| formula | space group | theory | atomic volume [Å^3/atom] |
|---|---|---|---|
| CuAl₇ | Pmmm | PBEsol | 15.5 |